When TaWMo2Co12 (P-6m2) (+2% biaxial strain in the (0001) plane) is calculated with MACE-MPA-0 (machine-learned potential), the energy difference ΔE with respect to the unstrained lattice is 13.35 meV/atom and the mean in-plane stress (negative in compression) is 8.746 GPa.
We ran GGA-PBEsol on Br₄Li₂Mg (Cmmm, No. 65) (under uniaxial strain of -0.8% in the [010] direction) and found that its energy difference ΔE with respect to the unstrained lattice is 0.173 meV/atom and its uniaxial stress (tension positive) is -0.268 GPa.
We ran EAM (force field) on Ti₄W₅ (I4/mmm, No. 139) (under uniaxial strain of +1.2% in the [100] direction) and found that its energy difference ΔE with respect to the unstrained lattice is 0.871 meV/atom and its uniaxial stress (tension positive) is 1.350 GPa.
When Ba₂LaO₆Ta (P2₁/c, No. 14) (+2.4% biaxial strain parallel to (010), zero out-of-plane strain) is calculated with GGA-PBEsol (remark: doubtful: two programs disagree under PBEsol), the energy difference ΔE with respect to the unstrained lattice is 15.63 meV/atom.
We ran SevenNet-l3i5 (machine-learned potential) on Pt3O4 (Pm-3n) (-1.5% uniaxial strain along [001]) and found that its energy difference ΔE with respect to the unstrained lattice is 1.700 meV/atom and its uniaxial stress (tension positive) is -2.796 GPa.
We ran GGA-PBEsol on wurtzite-stannite CdCu₂GeS₄ (biaxially strained by +1% in the (010) plane) and found that its energy difference ΔE with respect to the unstrained lattice is 1.491 meV/atom and its mean in-plane stress (negative in compression) is 1.316 GPa.
We ran r²SCAN on ordered Cd₀.₅Hg₀.₅S₀.₂₅Te₀.₇₅ (P3m1, No. 156) (biaxially strained by +1% in the (0001) plane) and found that its energy difference ΔE with respect to the unstrained lattice is 1.477 meV/atom and its mean in-plane stress (negative in compression) is 0.711 GPa.
When LuMn6Se8 (Fm-3m) (+2% uniaxial strain along [111], other dimensions held) is calculated with PET-OMat-S (machine-learned potential) (remark: not the ground state), the energy difference ΔE with respect to the unstrained lattice is 1.880 meV/atom and the uniaxial stress (tension positive) is 0.954 GPa.
When Ti3VO8 (C222) (-0.75% biaxial strain in the (100) plane) is calculated with PET-OMat-S (machine-learned potential), the energy difference ΔE with respect to the unstrained lattice is 0.842 meV/atom and the mean in-plane stress (negative in compression) is -1.520 GPa.
We ran MACE-MPA-0 (machine-learned potential) on BiN₂U₂ (I4/mmm, No. 139) (biaxially strained by +2.4% in the (001) plane) and found that its energy difference ΔE with respect to the unstrained lattice is 12.01 meV/atom and its mean in-plane stress (negative in compression) is 4.067 GPa.
When Au₃Ca₂Ga₄Ni (P4̄m2, No. 115) (biaxially strained by +2.4% in the (100) plane) is calculated with MACE-MPA-0 (machine-learned potential), the energy difference ΔE with respect to the unstrained lattice is 5.216 meV/atom and the mean in-plane stress (negative in compression) is 1.613 GPa.
When ilmenite CdO₃Sn (R3̄, No. 148) (under uniaxial strain of +2.4% in the [11̄00] direction) is calculated with r²SCAN, the energy difference ΔE with respect to the unstrained lattice is 4.059 meV/atom and the uniaxial stress (tension positive) is 4.182 GPa.
When scheelite-type O₄ScV (I4₁/a, No. 88) (biaxially strained by +0.5% in the (001) plane) is calculated with SevenNet-l3i5 (machine-learned potential), the energy difference ΔE with respect to the unstrained lattice is 0.510 meV/atom and the mean in-plane stress (negative in compression) is 1.490 GPa.
When La₂Ni₃ (Cmce, No. 64) (under uniaxial strain of +2% in the [001] direction) is calculated with MACE-MPA-0 (machine-learned potential), the energy difference ΔE with respect to the unstrained lattice is 0.887 meV/atom and the uniaxial stress (tension positive) is 0.759 GPa.
We ran PET-OMat-S (machine-learned potential) on Al5N3PAs (Imm2) (-1% biaxial strain in the (010) plane) and found that its energy difference ΔE with respect to the unstrained lattice is 1.474 meV/atom and its mean in-plane stress (negative in compression) is -1.677 GPa.
When AlNbO₆Pb₂ (Fm3̄m, No. 225) (under uniaxial strain of -1.2% in the [110] direction) is calculated with SevenNet-0+D3(BJ) (machine-learned potential), the energy difference ΔE with respect to the unstrained lattice is 1.207 meV/atom and the uniaxial stress (tension positive) is -2.633 GPa.
When Au₅HfZn₄ (P4/mmm, No. 123) (biaxially strained by +1% in the (001) plane) is calculated with GGA-PBEsol (remark: doubtful), the energy difference ΔE with respect to the unstrained lattice is 1.137 meV/atom.
When AlAsSSe₃ (P1, No. 1) (+1.6% [010] uniaxial strain, lateral dimensions fixed) is calculated with PET-MAD-S 1.6 (machine-learned potential), the energy difference ΔE with respect to the unstrained lattice is 0.733 meV/atom and the uniaxial stress (tension positive) is 0.529 GPa.
We ran SevenNet-l3i5 (machine-learned potential) on AuBa₂Ir (R3m, No. 160) (biaxially strained by +1.2% in the (0001) plane) and found that its energy difference ΔE with respect to the unstrained lattice is 3.920 meV/atom and its mean in-plane stress (negative in compression) is 1.310 GPa.
When LaScO2Se (Cmcm) (+3.6% uniaxial strain along [100]) is calculated with GGA-PBEsol, the energy difference ΔE with respect to the unstrained lattice is 9.590 meV/atom and the uniaxial stress (tension positive) is 4.987 GPa.
When Te₄Ti₃ (R3̄, No. 148) (biaxially strained by -2% in the (0001) plane) is calculated with r²SCAN, the energy difference ΔE with respect to the unstrained lattice is 2.828 meV/atom and the mean in-plane stress (negative in compression) is -0.795 GPa.
We ran r²SCAN on ordered Hf₀.₇₅Zr₀.₂₅O₂ (P4̄m2, No. 115) (-3% biaxial strain parallel to (001), zero out-of-plane strain) (remark: doubtful) and found that its energy difference ΔE with respect to the unstrained lattice is 43.90 meV/atom.
We ran GGA-PBEsol on WAlO4 (C2/m) (+2.4% biaxial strain in the (001) plane) and found that its energy difference ΔE with respect to the unstrained lattice is 13.81 meV/atom and its mean in-plane stress (negative in compression) is 9.424 GPa.
When CuGa₂PtSr (P4/nmm, No. 129) (biaxially strained by +0.5% in the (001) plane) is calculated with r²SCAN, the energy difference ΔE with respect to the unstrained lattice is 0.260 meV/atom and the mean in-plane stress (negative in compression) is 0.286 GPa.